DFT results

crystal & symmetry & case & functional & remark & result \\
\hline
Mg$_2$Cs$_2$AsSb & P4mm & - & N12 & - & harmonic mean of the directional hole effective masses 0.507 m0; shear modulus (VRH average) 11.76 GPa; Young's modulus (Voigt–Reuss–Hill average) 27.54 GPa; C$_{11}$ 48.10 GPa; C$_{12}$ 5.51 GPa \\
MoTa$_2$N$_3$ & P-62c & - & r2SCAN & - & volume 11.2 Å^3/atom \\
Cs2AgBiCl6 double perovskite & Fm-3m & -2.4% biaxial strain in the (001) plane, other dimensions held & r2SCAN & - & low-frequency dielectric constant 9.8 \\
ZnRa$_2$TeO$_6$ & Fm-3m & - & HISS & - & softest optical mode frequency at q = 0 (negative if unstable) 106.5 cm-1 \\
Fr2ZnF5 & P4/mmm & - & PBEsol & without LO-TO splitting & top zone-centre optical mode 452 cm-1 \\
In$_2$Sn$_2$Te$_5$ & Cm & - & PET-OMat-S (machine-learned potential) & - & volume 33.4 Å^3/atom \\
Cu$_2$MgSe$_2$ & P-3m1 & - & r2SCAN & - & volume 17.8 Å^3/atom \\
NaRbCsP & P6$_3$mc & - & PBEsol & - & K$_0$ 12 GPa \\
Al$_2$PtIr & P4/mmm & - & r2SCAN & without LO-TO splitting & top zone-centre optical mode 333 cm-1 \\
Cu$_2$MgSiSTe$_3$ & Cm & - & MACE-MPA-0 (machine-learned potential) & - & volume 26.1 Å^3/atom \\
L12 Ir$_3$Ti & Pm-3m & under 10 GPa & PBEsol & - & calculated E$_g$ 0.00 eV \\
SnZnPb$_3$Te$_5$ & R3m & - & r2SCAN & - & volume 31.9 Å^3/atom \\
SnGe$_3$SeS$_2$Te & Pm & - & LDA & - & electron band mass 1.39 m0 \\
SnPd$_5$Ge & P4/mmm & - & PBEsol & without LO-TO splitting & top zone-centre optical mode 251 cm-1 \\
Zr$_5$NbN$_6$ & P4/mmm & - & HSE03+SOC & - & electronic density of states near the Fermi level (within about 0.4 eV) 0.310 states/eV per atom \\
KSrSb & P4/nmm & on the lattice of KCaSb & HSE06 & - & onset of the high-absorption region (α ≥ 10/μm) 2.628 eV; optical reflectivity at a wavelength of 589 nm 23.58 %; n at 589 nm 2.887; extinction coefficient k at 589 nm 0.061; n at 193 nm 1.126; extinction coefficient k at 193 nm 1.395 \\
MoBiN$_3$ & Pmc2$_1$ & - & HSE06 & - & calculated E$_g$ 1.62 eV \\
Y3GeTe2 & P-3m1 & - & AM05 & - & electronic density of states near the Fermi level (within about 0.2 eV) 0.331 states/eV per atom \\
ZnTi$_2$La & P4/mmm & - & HSE06 & - & mean Fermi velocity ⟨v$_F$⟩ 3.187 10⁵ m/s \\
Ag2GaBO4 & I-4 & +1.5% biaxial strain in the (001) plane & PBEsol+D3 & - & volume 11.1 Å^3/atom \\
CaTlSCl & R3m & - & LDA & - & softest optical mode frequency at q = 0 (negative if unstable) 72.07 cm-1 \\
Ga$_3$BP$_4$ & R3m & - & MACE-MPA-0 (machine-learned potential) & - & softest optical mode frequency at q = 0 (negative if unstable) 65.58 cm-1 \\
InPt$_4$Ba & F-43m & - & MS-PBEl & - & electronic density of states near the Fermi level (within about 0.2 eV) 0.303 states/eV per atom \\
BiAu$_2$In & Pm & - & LDA & - & electronic density of states near the Fermi level (within about 0.2 eV) 0.394 states/eV per atom; mean Fermi velocity ⟨v$_F$⟩ 9.355 10⁵ m/s \\